Calculated properties

In$_2$AlBP$_4$ (Cm); DFT (PBEsol); enthalpy of formation: -0.11 eV per atom